[r2SCAN+rVV10] actinium tantalum oxide (AcTa2O6) (Cmmm): net magnetic moment = 0.00 μB/atom
[r2SCAN+rVV10] potassium lithium cobalt hydride (K2LiCoH6) (Fm-3m): net magnetic moment = 0.00 μB/atom